In the lab, unstrained TiO2 (anatase, I41/amd) shows a band gap of 3.2 eV. orthorhombic titanium dioxide in Imma (ε_biaxial = +3%, strain plane (100)) was studied in WC, where its theoretical largest energy gap near the Fermi level equals 2.201 eV and its theoretical energy gap between occupied and unoccupied states equals 2.201 eV.
The (110) surface of rock-salt SrS in Fm-3m (8.6 Å film) was studied in PBE, where its EA equals 1.99 eV.
monoclinic Hf2MoWO10 in Cm was studied in PBE, where its theoretical band gap equals 0.62 eV.
The (010) facet of rhombohedral Cd5SeTe4 in R3m (9.3 Å thick layer) was studied in bond-order (force field), where its surface energy σ equals 0.58 J/m².
Within r²SCAN, the (11-20) facet of indium nitride (3.6 Å thick layer) is found to have an ionization potential of 5.57 eV.
The (11-20) surface of FeCoNi in P3m1 (6.1 Å film) was studied in LDA, where its density of states within about 0.2 eV of the Fermi energy equals 1.271 states/eV per atom, its spin polarization around the Fermi energy equals -69.93 % and its maximum atom-resolved spin moment equals 2.996 Bohr magnetons.
Within rigid-ion Morse (force field), CaMg3O4 in Pm-3m is found to have a volume per atom of 10.9 Å^3/atom.
The (010) facet of monoclinic GeSi2N4 in P21/m (5.9 Å thick layer) was studied in LDA, where its surface energy σ equals 2.74 J/m².
Within r²SCAN, the point defect I_S (site 3 of 4) in trigonal HfZrS4 in P-3m1 (1 out of 24) (remark: doubtful: the moment doesn't fit the electron count, so bands are partly filled on this k-mesh) is found to have a net spin magnetization integrated over the cell of 0.625 Bohr magnetons and a maximum atom-resolved spin moment of 0.091 Bohr magnetons.
triclinic ZrTi2Si3O12 in P1 was studied in SCAN (remark: doubtful: it includes the strain energy of another functional's geometry), where its formation energy from the elements equals -3.20 eV/atom.
Within RPBE, the (110) facet of orthorhombic Ti2TaAl3 in Pmmm (4.6 Å thick layer) is found to have a vacuum work function of 4.14 eV.
The point defect W_Mo in hexagonal TaMoS4 in P-6m2 (1 out of 4) was studied in PET-OMat-S (machine-learned potential) (remark: doubtful: it includes the strain energy of another functional's geometry), where its ΔE_sub equals 0.19 eV.
Within PBEsol, orthorhombic PtPdSi2 in Pmn21 is found to have a density of states within about 0.4 eV of the Fermi energy of 0.278 states/eV per atom.
Within r2SCAN+rVV10, the point defect Se_Te in orthorhombic sodium telluride in Pnma (1 out of 8) is found to have a theoretical largest energy gap near the Fermi level of 2.210 eV and a theoretical energy gap between occupied and unoccupied states of 2.210 eV.
Within LAK, Mg2CuZnO4 in Pmmm (remark: doubtful: it includes the strain energy of another functional's geometry) is found to have a formation energy from the elements of -2.08 eV/atom.
The (100) surface of PdAu in P4/nmm (4.3 Å film) was studied in EAM (force field), where its surface energy σ equals 1.47 J/m².
Experiment gives CsPbBr3 (orthorhombic perovskite, Pnma) an ionisation energy of 5.3 eV (polycrystalline film, measured in air, photoelectron spectroscopy in air). The (100) surface of CsPbBr3 in I4/mcm (16.6 Å film) was studied in LDA, where its ionization potential equals 6.28 eV.
trigonal CaPb3I8 in P-3m1 was studied in r2SCAN+rVV10 (remark: doubtful), where its directionally averaged hole effective mass (harmonic mean) equals 0.887 m0.
Within LDA, tetragonal cesium superoxide in I4/mmm (ε_biaxial = -2%, strain plane (001)) is found to have a density of states within about 0.4 eV of the Fermi energy of 1.407 states/eV per atom.
Within PBEsol, the (100) facet of tetragonal Hf4CN2 in I-4m2 (4.5 Å thick layer) is found to have a surface energy σ of 1.84 J/m².
Within PBE, the (100) facet of orthorhombic In2NAs in Pmn21 (7.8 Å thick layer) is found to have an ionization potential of 5.12 eV.
Within PBE+D3(BJ), an ultrathin sheet of monoclinic SnGeS2Se2 in Pm (4 monolayers) is found to have a cleavage energy Ecl of 0.38 J/m².
A neutral Ti vacancy in HfTi2N3 in I4/mmm (30-atom cell) was studied in PBE, where its density of states within about 0.4 eV of the Fermi energy equals 0.288 states/eV per atom.
Within PBE, trigonal Sc2GaN3 in P-3m1 is found to have a formation energy from the elements of -1.25 eV/atom.